orthorhombic Hf4NiZn (No. 65) by BLYP (remark: doubtful: it includes the strain energy of another functional's geometry) -> formation energy per atom -0.24 eV atom⁻¹
trigonal ScTi (No. 164), 2 + 2 superlattice by LDA (remark: doubtful) -> net spin moment 0.00 Bohr magnetons per atom
CsTaTeO6 (P312) by MACE-MPA-0 (machine-learned potential) (remark: without LO-TO splitting) -> highest Γ-point phonon frequency 699 cm⁻¹
NaLiSn2Br6 (R3) by PBEsol (remark: without LO-TO splitting) -> highest Γ-point phonon frequency 212 cm⁻¹
tetragonal Ti2W (No. 139) by r2SCAN+SOC -> atomic volume 16.5 Å3/atom
FrAgCu2TeSe (Cm), 1 + 1 superlattice by PET-MAD-S 1.6+D3(BJ) (machine-learned potential) (remark: doubtful: it relaxed to a cell whose proportions differ from the given one's by over 8%) -> atomic volume 32.8 Å3/atom
tetragonal TiZn (No. 129) by HISS (remark: without LO-TO splitting) -> highest Γ-point phonon frequency 306 cm⁻¹
tetragonal VIr by HSE06 -> electronic DOS in a window of about ±0.2 eV centered on the Fermi energy 0.770 states/eV per atom, average v_F 5.889 10⁵ m/s
ZnZr2N (R3m) by HSE06 (remark: doubtful: it includes the strain energy of another functional's geometry) -> formation energy per atom -1.01 eV atom⁻¹
orthorhombic TiW2NbSi4 (No. 25) by r2SCAN -> formation energy per atom -0.19 eV atom⁻¹
Hf3TiC4 (Pm-3m) by r2SCAN -> bulk resistivity at room temperature 19.2 μΩ·cm
Cu3AsS4 (Pmn21), +0.5% biaxial strain in the (100) plane by PBEsol (remark: without LO-TO splitting) -> highest Γ-point phonon frequency 341 cm⁻¹